Formula  Symmetry  Case  Theory  Theoretical smallest direct gap [eV]
C7H7NO2S4  P2_1/c, #14  -  HSE06+D3  2.243
Cd5OTe4  I-4m2  at 2 GPa  r2SCAN0  2.321